Simulation summary

DFT-LDA predicts that BaCaHf2O6 in P4mm (remark: doubtful: it includes the strain energy of another functional's geometry) has a formation energy of -3.62 eV per atom.

GGA-PBE gives La4CrGa6Ge6 in Im-3m a formation energy of -0.52 eV per atom.

r²SCAN predicts that a 2D slab of NbWZrS6 (remark: doubtful: it includes the strain energy of another functional's geometry) has a formation energy of -1.16 eV per atom.

WC predicts that Tl2InCl3 in Cmmm has a formation energy of -1.03 eV per atom.